Pb_Li (site 1 of 2) in rhombohedral NaLi2InF6 (space group R3, No. 146) (sublattice concentration 1/8) was studied in DFT (PBEsol), where its substitution energy equals 4.7 eV.
Within SOGGA, Cl_F in rhombohedral SrMnF6 (space group R-3m, No. 166) (sublattice concentration 1/24) (remark: doubtful: it includes the strain energy of another functional's geometry) is found to have a substitution energy of 2.6 eV.
Within PBEsol+D3(BJ), S_Se (6-fold site) in rhombohedral Sb2Se2Te (space group R3m, No. 160) (sublattice concentration 1/14) (remark: doubtful: it includes the strain energy of another functional's geometry) is found to have a substitution energy of -0.2 eV.
Cd substituting for In in La6In2C (space group Fm-3m) (1 in 8) was studied in MACE-MPA-0 (machine-learned potential), where its substitution energy equals 0.7 eV.
Pb substituting for Mo in MoFe4Pt (space group F-43m) (1 in 4) was studied in r2SCAN meta-GGA (remark: doubtful), where its substitution energy equals 1.2 eV.
Within r²SCAN+SOC, Ba_Sr (14-fold site) in orthorhombic Sr3Pd (space group Cmcm, No. 63) (sublattice concentration 1/18) (remark: doubtful: it includes the strain energy of another functional's geometry) is found to have a substitution energy of 0.1 eV.
Ir_Si (10-fold site) in orthorhombic Nb5Si3 (space group Fmmm, No. 69) (sublattice concentration 1/12) was studied in HSE06 hybrid DFT (remark: doubtful), where its substitution energy equals 1.3 eV.
Within MACE-MPA-0 (machine-learned potential), P_S (next to 4 Zn) in trigonal MgZn2S3 (space group P31m, No. 157) (sublattice concentration 1/18) is found to have a substitution energy of 1.6 eV.
Mn substituting for Ag (3-fold site) in Ag5Bi2O6 (space group P-31m) (1 in 15) was studied in DFT (PBEsol), where its substitution energy equals -2.9 eV.
Fe substituting for Ir in Mg2IrInO6 (space group R3) (1 in 4) was studied in r²SCAN+rVV10 (remark: not the ground state), where its substitution energy equals -1.5 eV.
Within DFT (PBEsol), Ag_Mg in tetragonal ordered Mg0.25Cd0.75Po (space group I-42m, No. 121) (sublattice concentration 1/4) (remark: doubtful: it includes the strain energy of another functional's geometry) is found to have a substitution energy of 2.2 eV.
Al on the Bi site in alpha-Bi$_2$Se$_3$ (1 in 14) was studied in PET-OMat-S (machine-learned potential) (remark: doubtful: it includes the strain energy of another functional's geometry), where its substitution energy equals -0.7 eV.
Within WC, O_N (next to 1 Al and 3 Ga) in trigonal ordered Ga1.5Al0.5NP (space group P3m1, No. 156) (sublattice concentration 1/8) (remark: doubtful: it includes the strain energy of another functional's geometry) is found to have a substitution energy of -1.5 eV.
Within DFT (PBEsol), O_N in cubic Co8N (space group Fm-3m, No. 225) (sublattice concentration 1/4) is found to have a substitution energy of -0.2 eV.
Lu_Nb in hexagonal Nb3Se4 (space group P6_3/m, No. 176) (sublattice concentration 1/12) was studied in HSE06 hybrid DFT, where its substitution energy equals -1.4 eV.
Ta_Nb in tetragonal HfNb2Mo3 (space group P4/mmm, No. 123) (sublattice concentration 1/8) was studied in HSE06 hybrid DFT (remark: doubtful: it includes the strain energy of another functional's geometry), where its substitution energy equals -0.1 eV.